harmonic transition-state theory on optB88-vdW//rev-vdW-DF2 gives the reaction CF3C(O)2CC(CF3)O* → CF3C(O)CC(CF3)O* + O* on Rh(100) (remark: the same calculation in rev-vdW-DF2 missed its lab check on barriers) a log₁₀ of the forward rate constant kf (s⁻¹) at 200 °C of 11.7, a log₁₀ of the forward rate constant kf (s⁻¹) at 300 °C of 12.0, a log₁₀ of the forward rate constant kf (s⁻¹) at 400 °C of 12.2 and a log10 of the site-normalized backward rate constant in s⁻¹ at unit coverages, 300 °C of 2.8.

harmonic transition-state theory on r2SCAN+rVV10//rev-vdW-DF2 gives the reaction Ir(MeCp)(cod)* → Ir(cod)* + (MeCp)* on Ir(111) precovered with 5.6 CO per nm² (1.61 nm² cell, cod: 1,5-cyclooctadiene) (remark: the same calculation in rev-vdW-DF2 missed its lab check on clean surfaces' barriers; DFT didn't follow the whole path; may be too fast, as any rise to the separated fragments isn't counted) a log₁₀ of the forward rate constant kf (s⁻¹) at 200 °C of -0.3, a log₁₀ of the forward rate constant kf (s⁻¹) at 300 °C of 1.9, a log₁₀ of the forward rate constant kf (s⁻¹) at 400 °C of 3.5 and a log10 of the probability of reaction per impinging gas molecule at 300 °C, provided the layer does not block it of -4.7.